Simulation summary

Calculations on Zr<sub>3</sub>SeTe<sub>5</sub> (space group P3m1, #156) with rev-vdW-DF2 yield an enthalpy of formation of -0.97 eV/atom.
Calculations on HgGaSSe (space group P6<sub>3</sub>mc, #186) with vdW-DF-cx (remark: doubtful: it includes the strain energy of another functional's geometry) yield an enthalpy of formation of -0.32 eV/atom.
With DFT-PBEsol, we obtain for CaRh<sub>2</sub>S<sub>6</sub> (space group P-31m, #162) an enthalpy of formation of -0.63 eV/atom.
Calculations on Cd<sub>2</sub>Nb<sub>2</sub>O<sub>7</sub> (cadmium pyroniobate) (space group C2/m, #12) with DFT-r2SCAN yield an enthalpy of formation of -2.37 eV/atom.
Calculations on La<sub>2</sub>Si<sub>2</sub>O<sub>7</sub> (lanthanum disilicate) (space group P2<sub>1</sub>, #4) with DFT-PBEsol yield an enthalpy of formation of -3.13 eV/atom.
With TM, we obtain for WTaMoRu5 (space group Cm) (remark: doubtful: it includes the strain energy of another functional's geometry) an enthalpy of formation of -0.06 eV/atom.
With PET-OMat-S (machine-learned potential), we obtain for Pd<sub>6</sub>Cu<sub>2</sub>Zn (space group Fmmm, #69) an enthalpy of formation of -0.22 eV/atom.
With OFR2, we obtain for Nb<sub>3</sub>TiSi<sub>2</sub>Sn<sub>2</sub> (space group P-6m2, #187) (remark: doubtful: it includes the strain energy of another functional's geometry) an enthalpy of formation of -0.27 eV/atom.
With WC, we obtain for NiAuAg<sub>3</sub>In (space group P-6m2, #187) (remark: doubtful: it includes the strain energy of another functional's geometry) an enthalpy of formation of 0.06 eV/atom.
Calculations on TaIrCoZn (space group F-43m) with RPA@PBEsol (remark: doubtful: it includes the strain energy of another functional's geometry) yield an enthalpy of formation of -0.38 eV/atom.
Calculations on PbHg<sub>2</sub>MgTe<sub>4</sub> (space group R3m, #160) with DFT-PBEsol yield an enthalpy of formation of -0.28 eV/atom.
With HSE06+D3(BJ), we obtain for C<sub>10</sub>H<sub>8</sub>N<sub>2</sub>O<sub>2</sub>S (space group P-1, #2) an enthalpy of formation of -0.07 eV/atom.